First-principles data

## the reaction 3 Rh(Me-amd)(CO)2(g) + 4 SiH4(g) → Rh3Si4(s) + 9/4 HMe-amd(g) + 3/4 CH3NCCH2(g) + 3/4 HCN(g) + 6 CO(g) + 8 H2(g), HMe-amd: N,N'-dimethylacetamidine, Me-amd: N,N'-dimethylacetamidinate
RPBE//rev-vdW-DF2 results
remark: this method missed its lab check, putting depositions too far uphill
reaction energy from total electronic energies: 0.44 eV
Gibbs free energy of reaction at 200 °C and 1 bar partial pressure of each gas: -6.62 eV
Gibbs free energy of reaction at 300 °C and 1 bar partial pressure of each gas: -7.95 eV
Gibbs free energy of reaction at 400 °C and 1 bar partial pressure of each gas: -9.28 eV